DFT results

Substitutional Ti on the Gd site (Ti(Gd)) in M'-GdTaO4 (1/4 substitution) was studied in DFT-r2SCAN, where its theoretical width of the largest electronic gap close to EF equals 2.957 eV and its theoretical E_LUMO − E_HOMO equals 0.860 eV.
Substitutional Br on the S site (Br(S)) (site 1 of 2) in SnHgS2 in #156 (1/18 substitution) was studied in DFT-HSE06 (remark: doubtful: it relaxed to a cell whose proportions differ from the given one's by over 8%), where its theoretical width of the largest electronic gap close to EF equals 0.435 eV and its theoretical E_LUMO − E_HOMO equals 0.000 eV.
Substitutional S on the I site (S(I)) in SrHOI in #186 (1/8 substitution) was studied in DFT (LDA) (remark: doubtful: the moment doesn't fit the electron count, so bands are partly filled on this k-mesh), where its theoretical width of the largest electronic gap close to EF equals 3.414 eV and its theoretical E_LUMO − E_HOMO equals 0.000 eV.
Substitutional P on the Te site (P(Te)) in K2Li2SeTe in #99 (1/4 substitution) was studied in HISS, where its theoretical width of the largest electronic gap close to EF equals 2.457 eV, its theoretical E_LUMO − E_HOMO equals 0.000 eV, its net spin magnetization integrated over the cell equals 1 μ_B and its maximum spin magnetic moment on a single atom equals 0.572 μ_B.